Computed values

Q: What does rVV10 give for a niobium-for-tungsten substitution (site 1 of 3) in W3MoS5Te3 (P3m1) (1-in-9 replacement)?
A: The substitution energy is -1.1 eV.

Q: What does mBEEF give for a carbon-for-nitrogen substitution (next to 4 Hf and 2 W) in HfW3N2 (hafnium tungsten nitride) (P4mm) (1-in-8 replacement) (remark: doubtful: it includes the strain energy of another functional's geometry)?
A: The substitution energy is 1.8 eV.

Task: estimate the HSE result for Na substituting for Ta in TaMoN (P4/nmm) (1 in 8).
Answer: substitution energy 2.2 eV

Q: What does HSE06+D3(BJ) give for a silicon-for-arsenic substitution (site 1 of 5) in As5Te7I (P1) (1-in-10 replacement)?
A: The substitution energy is 0.5 eV.

Q: What does PET-OMat-S (machine-learned potential) give for an aluminum-for-silicon substitution in HfSn2SiO8 (I-4m2) (1-in-4 replacement)?
A: The substitution energy is 1.5 eV.

Task: estimate the PET-OMAD-S (machine-learned potential) result for a calcium-for-rubidium substitution in Rb2KCoH6 (rubidium potassium cobalt hydride) (Fm-3m) (1-in-8 replacement).
Answer: substitution energy -0.6 eV

Task: estimate the r²SCAN result for a tellurium-for-antimony substitution (site 3 of 4) in In3AlAs2Sb2 (Cm) (1-in-8 replacement) (remark: doubtful).
Answer: substitution energy 0.0 eV

Task: estimate the MACE-MPA-0 (machine-learned potential) result for an arsenic-for-phosphorus substitution (6-fold site) in Ca3Al2P4 (calcium aluminum phosphide) (C2/c) (1-in-16 replacement).
Answer: substitution energy 0.4 eV

Task: estimate the MACE-MPA-0 (machine-learned potential) result for an aluminum-for-germanium substitution (site 1 of 3) in GeSiCSn (Cm) (1-in-6 replacement) (remark: doubtful: it relaxed to a cell whose proportions differ from the given one's by over 8%).
Answer: substitution energy 0.3 eV

Task: estimate the r2SCAN+D3(BJ) result for a chlorine-for-fluorine substitution (site 1 of 5) in NaHf2VF11 (sodium hafnium vanadium fluoride) (C2/m) (1-in-22 replacement) (remark: doubtful: it includes the strain energy of another functional's geometry).
Answer: substitution energy 2.9 eV

Task: estimate the HSE result for Pb substituting for Sb in BaRh2Sb (R-3m) (1 in 8).
Answer: substitution energy 1.3 eV

Task: estimate the HSE result for a lanthanum-for-scandium substitution (13-fold site) in Sc5P4O (I4) (1-in-15 replacement) (remark: doubtful: it includes the strain energy of another functional's geometry).
Answer: substitution energy 0.7 eV

Task: estimate the r2SCAN+SOC result for an indium-for-titanium substitution in intermetallic TiRh3 (Pm-3m) (1-in-8 replacement).
Answer: substitution energy 1.9 eV

Task: estimate the GGA-PBEsol result for Ga substituting for Al in Fe3Al (Fm-3m) (1 in 8).
Answer: substitution energy 0.3 eV

Q: What does PET-MAD-S 1.6 (machine-learned potential) give for a cadmium-for-magnesium substitution in intermetallic Mg2Pd3Sn3 (P63/mcm) (1-in-8 replacement)?
A: The substitution energy is 0.6 eV.

Task: estimate the TM result for a silicon-for-arsenic substitution in Ga4P2AsSb (P2221) (1-in-4 replacement) (remark: doubtful: it includes the strain energy of another functional's geometry).
Answer: substitution energy 1.3 eV